## (0001)-oriented α-quartz SiO2 taken from a bare surface of siloxane bridges to a loading of 2.8 adsorbed HCl per nm², reaction HCl(g) → HCl(surface, split or whole), surface unit cell of 1.44 nm²
HSE06//r²SCAN+rVV10 results
remark: not checked against measurements; a rebuilt layer, which a real surface needn't reach
mean reaction energy (from zero up to this coverage): -0.55 eV
mean reaction energy (from 1.4 per nm² up to this coverage): -0.40 eV

## initially bare InP(110), after adsorbing 2.7 H per nm², reaction H(g) → H(surface), 1.47 nm² cell
rev-vdW-DF2//r²SCAN+rVV10 results
remark: r2SCAN+rVV10 missed its lab check on metals
mean reaction energy (from zero up to this coverage): -2.54 eV

## initially bare monoclinic HfO2(-111), after adsorbing 6.9 HBr per nm², reaction HBr(g) → HBr(surface, split or whole), 1.31 nm² cell
HSE06//r²SCAN+rVV10 results
remark: not checked against measurements; a rebuilt layer, which a real surface needn't reach
mean reaction energy (from zero up to this coverage): -1.12 eV
mean reaction energy (from 5.3 per nm² up to this coverage): -0.38 eV

## Cl-covered Al(111) at a coverage of 10.9 Cl atoms/nm², starting from the clean surface, reaction 1/2 Cl2(g) → Cl(surface), surface unit cell of 0.83 nm²
RPBE//r²SCAN+rVV10 results
remark: r2SCAN+rVV10 missed its lab check; a rebuilt layer, which a real surface needn't reach
mean reaction energy (from zero up to this coverage): -1.88 eV
mean reaction energy (from 7.3 per nm² up to this coverage): -1.84 eV

## AlN(10-10), with one NH2 on each top Al and one H on each top N, after replacing 4.3 NH2 per nm² by Cl, reaction NH2(surface) + HCl(g) → Cl(surface) + NH3(g), surface unit cell of 0.93 nm²
RPA@PBEsol//r²SCAN+rVV10 results
remark: not checked against measurements
mean reaction energy (from zero up to this coverage): -0.98 eV

## fluorinated MgO(111) (13.1 bridging F/nm²) after O → 2 F exchange at 2.2 sites per nm², reaction O(surface) + 2 HF(g) → 2 F(surface) + H2O(g), surface unit cell of 0.92 nm²
rev-vdW-DF2//r²SCAN+rVV10 results
remark: not checked against measurements; a rebuilt layer, which a real surface needn't reach
mean reaction energy (from zero up to this coverage): -0.89 eV
mean reaction energy (from 1.1 per nm² up to this coverage): -1.55 eV

## S-covered Mo(100) at a coverage of 5.1 S atoms/nm², starting from the clean surface, reaction 1/2 S2(g) → S(surface), surface unit cell of 0.79 nm²
r²SCAN+rVV10 results
remark: this method missed its lab check; r2SCAN+rVV10's magnetism here may be an artefact
mean reaction energy (from zero up to this coverage): -4.55 eV
mean reaction energy (from 2.5 per nm² up to this coverage): -4.54 eV

## I-covered Cu(111) at a coverage of 13.7 I atoms/nm², starting from the clean surface, reaction HI(g) → I(surface) + 1/2 H2(g), surface unit cell of 0.66 nm²
r²SCAN+rVV10 results
remark: this method missed its lab check; a rebuilt layer, which a real surface needn't reach; r2SCAN+rVV10's magnetism here may be an artefact
mean reaction energy (from zero up to this coverage): -1.06 eV

## initially bare Si0.5Ge0.5(100), with buckled dimers (p(2×2)), after adsorbing 6.5 F per nm², reaction 1/2 F2(g) → F(surface), 1.23 nm² cell
RPBE//r²SCAN+rVV10 results
remark: r2SCAN+rVV10 missed its lab check on metals; a rebuilt layer, which a real surface needn't reach; one random arrangement of the alloy
mean reaction energy (from zero up to this coverage): -4.03 eV
mean reaction energy (from 4.9 per nm² up to this coverage): -3.94 eV

## initially bare bixbyite Y2O3(111), after adsorbing 9.3 HCl per nm², reaction HCl(g) → HCl(surface, split or whole), 1.94 nm² cell
(RPA+rSE)@PBEsol//r²SCAN+rVV10 results
remark: not checked against measurements; a rebuilt layer, which a real surface needn't reach; rSE may overbind here
mean reaction energy (from zero up to this coverage): -1.60 eV

## Br-covered Pt(111) at a coverage of 7.5 Br atoms/nm², starting from the clean surface, reaction 1/2 Br2(g) → Br(surface), surface unit cell of 0.80 nm²
RPBE//r²SCAN+rVV10 results
remark: r2SCAN+rVV10 missed its lab check; a rebuilt layer, which a real surface needn't reach; r2SCAN+rVV10's magnetism here may be an artefact
mean reaction energy (from zero up to this coverage): -0.74 eV
mean reaction energy (from 5.0 per nm² up to this coverage): -0.56 eV

## w-ZnO(10-10) (wurtzite) following HBr adsorption on the clean surface to θ = 3.0 nm⁻², reaction HBr(g) → HBr(surface, split or whole), surface unit cell of 1.34 nm²
HSE06//r²SCAN+rVV10 results
remark: not checked against measurements
mean reaction energy (from zero up to this coverage): -2.32 eV
mean reaction energy (from 1.5 per nm² up to this coverage): -2.30 eV

## initially unpassivated, dimerized germanium (100) in the buckled p(2×2) structure, after adsorbing 9.4 bromine atoms per nm², reaction HBr(g) → Br(surface) + 1/2 H2(g), surface unit cell of 1.28 nm²
rev-vdW-DF2//r²SCAN+rVV10 results
remark: r2SCAN+rVV10 missed its lab check on metals; a rebuilt layer, which a real surface needn't reach
mean reaction energy (from zero up to this coverage): -0.95 eV

## clean RuAl(110) surface after uptake of 1.0 O atoms/nm², reaction O(g) → O(surface), surface unit cell of 1.00 nm²
rev-vdW-DF2//r²SCAN+rVV10 results
remark: r2SCAN+rVV10 missed its lab check; r2SCAN+rVV10's magnetism here may be an artefact
mean reaction energy (from zero up to this coverage): -6.23 eV

## a-TiO2(101) (a = anatase), initially bare, with 3.4 O per nm² each replaced by 2 F, reaction O(surface) + F2(g) → 2 F(surface) + 1/2 O2(g), surface unit cell of 1.16 nm²
HSE06//r²SCAN+rVV10 results
remark: not checked against measurements
mean reaction energy (from zero up to this coverage): -4.51 eV

## rearranged model of NH2- and NH-bearing amorphous Si3N4 with Br replacing NH2 at an areal density of 2.6 nm⁻², reaction NH2(surface) + 1/2 Br2(g) → Br(surface) + 1/2 N2(g) + H2(g), surface unit cell of 1.16 nm²
rev-vdW-DF2//r²SCAN+rVV10 results
remark: not checked against measurements; its edge-sharing tetrahedra may be unusually reactive; one patch of a glass that a learned potential made
mean reaction energy (from zero up to this coverage): 0.05 eV